First-principles data

c-BN, (C_N + C_N) complex, lowest-energy configuration for each charge state
functional: DD-r2SCAN
remark: not checked against measurements
charge-state +1 relaxation volume, Fermi level pinned to the valence band edge: 4.8 Å^3
relaxation volume ΔV_rel of the +1 charge state, Fermi energy at the conduction band edge: 5.4 Å^3
biaxial strain coefficient of the defect formation energy ((001) plane, tensile positive), lowest value over all orientations, charge state +1, Fermi energy at the valence-band edge: -236 meV/%
upper bound over defect orientations of the formation energy change per unit tensile biaxial strain in the (001) plane, charge +1, Fermi level at VBM: -110 meV/%
minimum ∂E_form/∂ε over orientations, uniaxial tension along [110] with lateral relaxation, charge state +1, Fermi level at E_v: -129 meV/%
formation energy change per unit tensile strain under [110] uniaxial stress, highest value over orientations, q = +1, E_F at the valence band maximum: 18 meV/%

beta-N4Si3 (space group P63/m), (P_Si + P_Si) complex, spin state with total moment 0 μB for defect charge +2 and 1 μB for defect charge +1
functional: hybrid DFT (HSE06)
remark: one charge is never the lowest (negative U); the pair isn't bound at some charges
transition level ε(2+/+) measured from the VBM: 3.52 eV
transition level ε(2+/+) measured down from the CBM: 2.25 eV

the reaction Ni(dmap)2* → Ni(CH3N(CH3)CHCH(CH3)O)(dmap)* + H* on Ni/Si-terminated NiSi(111) precovered with 3.9 I per nm², 1.54 nm² cell, dmap: 1-dimethylamino-2-propoxide
functional: harmonic transition-state theory on rev-vdW-DF2
remark: this method missed its lab check on clean surfaces' barriers; the barrier may be far too high, as the path may not begin at the reactant's lowest pose; the layer rearranges into a higher form than its reference, and a lower one may exist; may be too fast, as any rise to the separated fragments isn't counted
log10 k_f(200 °C) in s⁻¹: -11.3
log10 k_f(300 °C) in s⁻¹: -7.2
log10 k_f(400 °C) in s⁻¹: -4.3

a-InGaZnO4 terminated by OH at an areal density of 6.9 nm⁻², band of the bend of OH bonded to Ga and In (the lower in wavenumber of 2 such; one mode per cell) at the reacting site before the step O-H* + O-SiMe2(NMe2)* → (O)2SiMe2* + HNMe2 (earlier: SiMe2(NMe2)2 binds at O-H and loses NMe2 as HNMe2), lateral cell size 1.2 nm²
functional: r2SCAN+rVV10
remark: not checked against measurements; one small patch, and a learned potential made the glass
IR intensity per cell with the field normal to the surface: 0.9 km/mol